Simulation summary

zinc-blende ZnSe (F-43m, no. 216), Li–In defect pair (Li$_{\mathrm{Zn}}$–In$_{\mathrm{Zn}}$), charge 0, atom: Se with 2 Zn at 2.45 Å, 1 Li at 2.49 Å and 1 In at 2.55 Å, 2.5 Å from the defect; r²SCAN; Bader charge of Se (ground state) -0.86 e; change in the Bader charge of Se (from the perfect crystal) -0.06 e